Simulation summary

Compound; Case; Method; Remark; Energy with respect to the initial configuration at s = 0.24 Å [meV per 10-atom cell]; Energy with respect to the initial configuration at s = 0.48 Å [meV per 10-atom cell]; Energy with respect to the initial configuration at s = 0.73 Å [meV per 10-atom cell]; Energy with respect to the initial configuration at s = 1.01 Å [meV per 10-atom cell]; Energy with respect to the initial configuration at s = 1.25 Å [meV per 10-atom cell]; Energy with respect to the initial configuration at s = 1.51 Å [meV per 10-atom cell]
a CuInP2S6-type monolayer of CuInP2Se6; at +1% biaxial strain, uniform polarization reversal at fixed lattice, starting with the dipole pointing up, s is the path length over all atoms; r²SCAN+rVV10; not checked against measurements; 17.4; 55.0; 93.1; 123.6; 136.2; 136.6